Simulation summary

| crystal | symmetry | theory | calculated gap between filled and empty levels [eV] |
|---|---|---|---|
| Cd4Zn2S5Te | #156 | PBEsol+D3 | 0.197 |